First-principles data

We ran DFT-PBEsol on Bi<sub>2</sub>O<sub>2</sub>Se (space group I4/mmm, no. 139) (shear strain of +3% between the [001] and [110] directions) and found that its wavenumber of the lowest-lying optical phonon at the Brillouin zone centre (negative if imaginary) is 51.42 cm-1.
When HBr phase III (space group Cmc2<sub>1</sub>, no. 36) (0.5 GPa) is calculated with evGW0@r²SCAN, the theoretical smallest direct gap is 8.197 eV.
We ran rMS-RPBEl on AuPbAs (space group P3m1, no. 156) (fixed AuSbAs cell) and found that its N(E) within ~0.2 eV of E<sub>F</sub> is 0.451 states/eV per atom.
We ran DFT-r2SCAN on Cd<sub>3</sub>ZnS<sub>3</sub>Te (space group P3m1, no. 156) (biaxially strained by +3% in the (0001) plane) and found that its unit cell dimension a is 4.303 angstrom, its c-axis lattice parameter is 13.50 angstrom, its mass density is 4.807 g/cm3, its average nearest-neighbour interatomic distance is 2.525 angstrom, its shortest Zn nearest-neighbour distance is 2.325 angstrom and its maximum first-shell bond length around zinc is 2.549 angstrom.
When RbLiMg<sub>3</sub>O<sub>4</sub> (space group Cm, no. 8) is calculated with BEEF-vdW, the conduction-band effective mass is 0.38 mₑ.
When Ba<sub>2</sub>IrPdO<sub>6</sub> (space group Fm-3m, no. 225) is calculated with DFT-r2SCAN (remark: not the ground state), the theoretical band gap is 0.00 eV.
When HgZnSSe (space group P3m1) (+2% biaxial strain in the (0001) plane) is calculated with DFT-HSE06, the theoretical smallest direct gap is 0.849 eV.
When La<sub>2</sub>CdCuSi<sub>2</sub> (space group P-6m2, no. 187) is calculated with vdW-DF3-opt2, the atomic volume is 22.9 Å^3/atom.
When Ca<sub>3</sub>YLu<sub>2</sub>Co<sub>6</sub> (space group Cmmm, no. 65) is calculated with DFT-r2SCAN (remark: without LO-TO splitting), the highest-frequency Γ mode without LO–TO splitting is 228 cm-1.
We ran DFT-HSE06 on Al<sub>2</sub>CO (space group P-4m2, no. 115) and found that its theoretical band gap is 1.94 eV.
We ran DFT-r2SCAN on AuInSn (space group P6<sub>3</sub>mc, no. 186) and found that its mass density is 9.782 g/cm3, its average nearest-neighbour interatomic distance is 2.836 angstrom, its unit cell dimension a is 4.510 angstrom, its c-axis lattice parameter is 8.297 angstrom and its shortest interatomic distance involving Au is 2.824 angstrom.
We ran PET-OMAD-S (machine-learned potential) on HgSiN<sub>2</sub> (space group I-42d, no. 122) and found that its polycrystalline shear modulus in the Voigt-Reuss-Hill approximation is 58.25 GPa, its polycrystalline Young's modulus (Hill) is 157.7 GPa, its elastic stiffness coefficient c<sub>11</sub> is 231.7 GPa, its elastic stiffness coefficient c<sub>12</sub> is 175.1 GPa, its elastic stiffness coefficient c<sub>13</sub> is 145.1 GPa and its elastic stiffness coefficient c<sub>33</sub> is 226.2 GPa.